DFT-HSE06 predicts that a (110) slab of ScNiAl4 [P2_1/m, #11] (11.4 Å thick film) has a calculated band gap of 0.0 eV. r²SCAN+SOC predicts that HfFeIrGa [F-43m, #216] (remark: doubtful: the gap is so narrow that the bands may be crossed or inverted) has a calculated band gap of 0.1 eV. DFT-HSE06 predicts that a (010) slab of Sr3Pd2Sn3 [C2/m, #12] (7.0 Å thick film) has a calculated band gap of 0.0 eV. PBEsol0 gives RbInBiH [P3m1] a calculated band gap of 0.9 eV. BEEF-vdW gives the (100) surface of KScRu2O6 [Imm2] (11.3 Å film) a calculated band gap of 0.0 eV. HSE06+D3 gives GeSbTe3 [R-3, #148] a calculated band gap of 0.6 eV. HISS predicts that a (001) slab of MgAu6Zn5 [Immm, #71] (13.1 Å thick film) has a calculated band gap of 0.0 eV. DFT-HSE06 gives the (110) surface of CaZn2Al2 [P4/nmm] (6.2 Å film) a calculated band gap of 0.0 eV.